{"formula": "GeP3", "sg": "R-3m", "case": "(10-11) surface, 10.3 Å film", "xc": "PET-MAD-S 1.6 (machine-learned potential)", "surface energy [J/m2]": 0.5}
{"formula": "AgCuAu2Sn2(1 0 0) surface", "sg": "Immm", "case": "6.1 Å thick film", "xc": "PET-MAD-S 1.6 (machine-learned potential)", "surface energy [J/m2]": 0.8}
{"formula": "Ca2NCl(11-20) surface", "sg": "R-3m", "case": "7.2 Å thick film", "xc": "PET-MAD-S 1.6 (machine-learned potential)", "surface energy [J/m2]": 1.0}
{"formula": "FeB-type TiSi(1 0 0) surface", "case": "9.8 Å thick film", "xc": "PBE", "surface energy [J/m2]": 2.3}
{"formula": "FeCo4(0 0 1) surface", "sg": "C2/m", "case": "5.3 Å thick film", "xc": "EAM (force field)", "surface energy [J/m2]": 2.2}
{"formula": "Ga2Cu(1 1 0) surface", "sg": "Fm-3m", "case": "6.1 Å thick film", "xc": "MACE-MPA-0 (machine-learned potential)", "surface energy [J/m2]": 0.7}
{"formula": "zinc-blende MgTe(1 1 0) surface", "case": "16.1 Å thick film", "xc": "LDA", "remark": "doubtful: it includes the strain energy of another functional's geometry", "surface energy [J/m2]": 0.4}
{"formula": "Cu3Al2(0 0 1) surface", "sg": "C2/m", "case": "4.3 Å thick film", "xc": "PBEsol", "remark": "doubtful: it includes the strain energy of another functional's geometry", "surface energy [J/m2]": 2.0}
{"formula": "zinc-blende MgSe(1 1 0) surface", "case": "8.4 Å thick film", "xc": "PBE", "surface energy [J/m2]": 0.4}
{"formula": "AgSi4", "sg": "Fmmm", "case": "(100) surface, 7.4 Å film", "xc": "vdW-DF-cx", "remark": "doubtful: it includes the strain energy of another functional's geometry", "surface energy [J/m2]": 0.6}
{"formula": "SrAl4(1 0 0) surface", "sg": "I4/mmm", "case": "6.6 Å thick film", "xc": "PET-OMat-S (machine-learned potential)", "surface energy [J/m2]": 0.8}
{"formula": "IrO2(0 0 1) surface", "sg": "P42/mnm", "case": "4.8 Å thick film", "xc": "LDA", "surface energy [J/m2]": 3.5}